First-principles data

formula, space group, case, theory, result
rhombohedral Sc₄Rh₂Pd intermetallic, R3̄m, "(101̄1) facet, top layer Sc, then Rh, Sc and Pd", r2SCAN, outer atoms move out from slab middle (Sc) -0.07 Å
gallium mononitride, -, P_N–As_N, r2SCAN, "lowest energy found relative to the nearest pair (charge 0, 4.5 Å apart) -0.09 eV"